At the r2SCAN+SOC level, TaNbWMo in Cmm2, no. 35 shows a density of states within about 0.4 eV of the Fermi level of 0.676 states/eV per atom.

According to DFT-LDA, a (0 0 1)-oriented Pt4Ag surface in C2/m, no. 12 (6.0 Å film) has a work function of 6.31 eV.